{"compound": "Fe2PtNi", "space_group": "Pmmm", "system": "+2% biaxial strain in the (001) plane", "method": "DFT (LDA)", "density of states N(E) averaged over approximately EF ± 0.2 eV [states/eV per atom]": 0.734, "average vF [10⁵ m/s]": 3.602, "spin polarization near the Fermi level [%]": -35.41, "largest single-site spin moment (m_max) [μB]": 2.638}
{"compound": "W4VN5", "space_group": "I4/m", "system": "pressurized to 1.5 GPa", "method": "BLYP", "remark": "doubtful", "density of states N(E) averaged over approximately EF ± 0.2 eV [states/eV per atom]": 0.526, "largest single-site spin moment (m_max) [μB]": 1.858}
{"compound": "Ba2SnRuO6", "space_group": "Fm-3m", "method": "RPBE", "density of states N(E) averaged over approximately EF ± 0.2 eV [states/eV per atom]": 0.467, "spin polarization near the Fermi level [%]": -77.61, "largest single-site spin moment (m_max) [μB]": 1.701}
{"compound": "CoAgAl2", "space_group": "P4/mmm", "method": "DFT-PBEsol", "density of states N(E) averaged over approximately EF ± 0.2 eV [states/eV per atom]": 0.345, "average vF [10⁵ m/s]": 6.186, "spin polarization near the Fermi level [%]": 3.71, "arithmetic mean of the Voigt and Reuss shear moduli [GPa]": 62.10, "E_VRH [GPa]": 162.0, "elastic stiffness constant C11 [GPa]": 237.5}
{"compound": "MnPtNi2", "space_group": "P2/m", "method": "DFT-PBE", "density of states N(E) averaged over approximately EF ± 0.2 eV [states/eV per atom]": 0.866, "average vF [10⁵ m/s]": 3.305, "spin polarization near the Fermi level [%]": -36.46, "largest single-site spin moment (m_max) [μB]": 3.444}
{"compound": "LaPd2As2", "space_group": "I4/mmm", "system": "-2% (001) biaxial strain", "method": "DFT-PBE", "density of states N(E) averaged over approximately EF ± 0.2 eV [states/eV per atom]": 0.310, "strain energy Es [meV per atom]": 5.329, "mean biaxial stress (tension positive) [GPa]": -2.089}
{"compound": "CoAgCu2", "space_group": "Cmmm", "method": "LDA (VWN)", "density of states N(E) averaged over approximately EF ± 0.2 eV [states/eV per atom]": 0.851, "average vF [10⁵ m/s]": 3.010, "spin polarization near the Fermi level [%]": -65.67, "largest single-site spin moment (m_max) [μB]": 1.525}
{"compound": "CuGe2SnO5", "space_group": "P3m1", "system": "+1.5% biaxial strain in the (0001) plane", "method": "r2SCAN+rVV10", "density of states N(E) averaged over approximately EF ± 0.2 eV [states/eV per atom]": 0.230, "spin polarization near the Fermi level [%]": -39.75, "largest single-site spin moment (m_max) [μB]": 0.156}
{"compound": "Mg2CdPb", "space_group": "Pmm2", "method": "revPBE", "remark": "doubtful: the k-mesh, or the interpolation on it, may be too coarse", "density of states N(E) averaged over approximately EF ± 0.2 eV [states/eV per atom]": 0.352, "average vF [10⁵ m/s]": 9.640}
{"compound": "AuIn4", "space_group": "Ccce", "method": "DFT (r2SCAN)", "density of states N(E) averaged over approximately EF ± 0.2 eV [states/eV per atom]": 0.376}
{"compound": "Ta3Ge4Si2", "space_group": "C222", "system": "-1% uniaxial strain along [001]", "method": "DFT-PBE", "density of states N(E) averaged over approximately EF ± 0.2 eV [states/eV per atom]": 0.357}
{"compound": "ordered PtGe0.5Si0.5", "space_group": "Pmc2_1", "system": "+1.5% shear deformation between [100] and [001]", "method": "DFT-PBE", "density of states N(E) averaged over approximately EF ± 0.2 eV [states/eV per atom]": 0.247, "strain energy Es [meV per atom]": 0.551, "σ_shear [GPa]": 0.742}